DFT results

compound  space group  functional  result
Rb3Y3SnS8  R-3m, rhombohedral  r2SCAN+rVV10  average partial charge on rubidium by Bader partitioning 0.82 e; average partial charge on yttrium by Bader partitioning 2.04 e; average partial charge on tin by Bader partitioning 1.69 e; average partial charge on sulfur by Bader partitioning -1.28 e
CaCu4Si3  P4/mmm  DFT-r2SCAN  average partial charge on calcium by Bader partitioning 1.38 e; average partial charge on copper by Bader partitioning -0.16 e; average partial charge on silicon by Bader partitioning -0.24 e